DFT results

compound	symmetry	case	method	remark	result
Ti-doped antipolar orthorhombic Pbca ZrO2 with 6.25% of the cation sites occupied by Ti	-	clamped to the polar phase's (111) plane at +1% biaxial strain, in its own lowest orientation, one quasi-random Zr30Ti2O64 cell	r2SCAN+rVV10	-	mean Bader net atomic charge on titanium 2.35 e; mean Bader net atomic charge on zirconium 2.69 e; mean Bader net atomic charge on oxygen -1.33 e
decomposition of surface-bound Cu(C2H5) to surface-bound Cu(C2H4) and hydrogen adatom on Cu(111)	-	-	harmonic transition-state theory on RPBE//rev-vdW-DF2	the barrier may be too low, as DFT didn't follow the whole path	decadic logarithm of the forward rate coefficient in s⁻¹ at 200 °C 3.8; decadic logarithm of the forward rate coefficient in s⁻¹ at 300 °C 5.3; decadic logarithm of the forward rate coefficient in s⁻¹ at 400 °C 6.4; log10 of the backward rate constant in site⁻¹ s⁻¹ at 300 °C and unit coverages 4.0
amorphous SiO2 with 4.1 OH per nm²	-	bis(acetylacetonato)dicarbonylruthenium adsorbed on a full inhibitor layer of (dimethylamino)trimethylsilane (bound by SiMe3(NMe2) + H* → SiC3H9* + C2H7N; 2.8 per nm²), 1.45 nm² cell	optB88-vdW//r2SCAN+rVV10	not checked against measurements; one patch of a glass that a learned potential made; the slab has a lower form	E_ads of the molecule (negative = bound) -1.16 eV
low-density non-crystalline InGaZnO4 (mass density 5.53 g/cm³)	-	O atom (bonded to 1 In and 2 Ga at 1.82 to 2.15 Å), defect-free, quenched sample 6	LAK on r2SCAN geometries	such values missed their lab check; a learned potential made the glass	¹⁷O NMR quadrupolar coupling parameter C_Q 4.99 MHz
crystalline Zn(C10H22N2)Cl2 (C10H22N2 SMILES: CN(C)C1CCCCC1N(C)C)	-	molecular crystal, space group P21/c, 4 formula units per primitive cell, an ordered model of a disordered crystal	rev-vdW-DF2	-	ρ_calc 1.448 g/cm³; lattice repeat distance along the unique axis 14.454 Å
Ti(0001) + 0.8 I nm⁻² (terrace)	-	etch step *TiI + *I → TiI2(g) (the Ti is an adatom, and takes I from the terrace), 1.19 nm² cell	RPBE//r2SCAN+rVV10	not checked against measurements; its electronic state is in doubt; r2SCAN+rVV10's magnetism here may be an artefact; the open-shell product is less sure; the saddle may be that of another motion	overall barrier including desorption (largest rise from any state to a later one) 4.01 eV
gaseous ZnMe2(OMe2)	-	name: (dimethyl ether)dimethylzinc	binary-encounter-Bethe (BEB) theory on Hartree-Fock orbitals with an ωB97M-V threshold	not checked against measurements	total ionisation cross section σ_ion for 10 eV electrons 0.207 Å²; total ionisation cross section σ_ion for 12 eV electrons 0.689 Å²; total ionisation cross section σ_ion for 15 eV electrons 2.00 Å²; total ionisation cross section σ_ion for 20 eV electrons 5.29 Å²; total ionisation cross section σ_ion for 30 eV electrons 10.4 Å²; total ionisation cross section σ_ion for 50 eV electrons 14.9 Å²
Re3As7	Im-3m	r2SCAN structure	HSE06 + Boltzmann transport with a constant mean free path	not checked against measurements	transverse ordinary magnetoresistance Δρ/ρ0 (three-axis mean, B × mean free path = 100 T·nm) 11 %; transverse ordinary magnetoresistance Δρ/ρ0 (three-axis mean, B × mean free path = 1000 T·nm) 240 %; longitudinal orbital MR ratio [ρ(B) − ρ(0)]/ρ(0) at Bℓ = 100 T nm, three-axis mean 5.3 %; longitudinal orbital MR ratio [ρ(B) − ρ(0)]/ρ(0) at Bℓ = 1000 T nm, three-axis mean 43 %
hcp Ru(0001) / 7.2 O atoms per nm² / CsCl-type RuAl(110) junction	-	listed from the bottom up, matched at 15:8 surface cells, strained by up to 2%, close-packed rows parallel	RPBE	the same calculation in r2SCAN missed its lab check; an idealized interface; the parted faces rebuild; a lower structure may exist	separation energy per unit area at the weakest plane 1.80 J m⁻²
amorphous In-Ga-Zn oxide (In:Ga:Zn = 2:1:3)	-	O atom (bonded to 2 In, 1 Ga and 1 Zn; 3.79 Å from the defect) at an O vacancy holding one H (charge -1; as H on metal; the missing O was bonded to 1 In and 2 Zn; nearest metals Zn at 1.9 Å, Zn at 2.2 Å, In at 2.4 Å, In at 2.8 Å and Zn at 3.1 Å)	HSE06 on r2SCAN geometries	such values missed their lab check; a learned potential made the glass; it may ionize in a larger cell; metals trap two of the electrons, and in HSE06 such forms are almost never as stable as charge +1	¹⁷O NMR quadrupolar coupling parameter C_Q 3.41 MHz
an O vacancy with added H near the interface of orthorhombic Hf0.5Zr0.5O2(100) on amorphous SiO2	-	0.3 Å into the orthorhombic Hf0.5Zr0.5O2 from interface 1	r²SCAN	one site in one model; shallow levels aren't counted; the passivant doesn't stay bonded at the defect; includes a wider rearrangement of the stack; its depth differs with its charge	stable charge q for EF at the VBM of orthorhombic Hf0.5Zr0.5O2 3 e; lowest-energy charge state with the Fermi level at the conduction-band minimum of orthorhombic Hf0.5Zr0.5O2 -1 e
Ta	Im-3m	one chlorine atom captured by a single vacancy, vacancies in equilibrium, under 1 bar each of HCl and H2, if no compound forms	PBEsol on rescaled r2SCAN geometries	not checked against measurements	log₁₀ solubility of Cl (Cl/host atomic ratio) at 100 °C -36.4; log₁₀ solubility of Cl (Cl/host atomic ratio) at 400 °C -22.0; log₁₀ solubility of Cl (Cl/host atomic ratio) at 800 °C -15.2
diamond cubic Si	Fd-3m	Ge on Si's site next to a vacancy of Si, charge -1, spin 3/2, about C3v symmetry, nucleus: Si with 4 Si at 2.36 to 2.37 Å, 2.37 Å from the atom with the most spin, mean of 3 alike	HSE	the ground state is unsure	N↑ − N↓ in the atom's Voronoi cell 0.045 electrons; Ns↑ − Ns↓ in the atom's PAW sphere 0.002 electrons; p-orbital spin population in the atom's PAW sphere 0.010 electrons; d contribution to the site's PAW-sphere spin magnetisation 0.004 electrons
surface reaction CH3C(CH)NC* + O* ⟶ CH3C(C)NC* + OH* on the Ni(111) slab	-	-	harmonic transition-state theory on rev-vdW-DF2	this method missed its lab check on barriers	lg(kf/s⁻¹) at 200 °C, site-normalised, unit coverages 1.7; lg(kf/s⁻¹) at 300 °C, site-normalised, unit coverages 3.7; lg(kf/s⁻¹) at 400 °C, site-normalised, unit coverages 5.2; log10 of the backward rate constant in site⁻¹ s⁻¹ at 300 °C and unit coverages 3.5
Nb-doped 2H-MoSe2 (P63/mmc) with 2% of Mo sites substituted (3.2×10²⁰ cm⁻³)	-	bulk layered crystal, periodic array of neutral dopants, at the undoped r2SCAN+rVV10 lattice	r2SCAN+rVV10	not checked against measurements	average linear lattice expansion if the cell were free to relax -0.023 %; c-axis strain εc for an unconstrained cell -0.405 %; lattice strain perpendicular to the c axis upon cell relaxation 0.168 %; relative change in lattice parameter per unit dopant concentration -0.71 Å³; computed strain-only band gap change ΔEg on doping -0.023 eV
amorphous multicomponent oxide with In, Ga and Zn cations in a mole ratio of 2:1:2	-	O atom (bonded to 1 In and 3 Zn at 1.94 to 2.32 Å), defect-free, quenched sample 3	r2SCAN with semicore states	such values missed their lab check; a learned potential made the glass	¹⁷O NMR quadrupolar coupling parameter C_Q -4.06 MHz